r2SCAN ΔSCF on r2SCAN+rVV10 geometries run on clean RuAl(110), surface Ru atom (bonded to H, 6 Al and 4 Ru, and to C of the adsorbate; level with the adsorbate-free surface's top heavy atom) beside reacted Sn(NMe2)4 (split into C6H18N3Sn (on Al and Ru) and C2H6N (on Al and Ru)), coverage 1.00 × 10¹⁴ cm⁻² (remark: its lab check passed, but had no case like this; other products may be lower) finished: core-level Ru 3d5/2 binding-energy shift (relative to the substrate's own line) = -0.10 eV, initial-state part of the Ru 3d5/2 shift (relative to the substrate's own line) = -0.03 eV, final-state (screening) part of the Ru 3d5/2 shift (relative to the substrate's own line) = -0.07 eV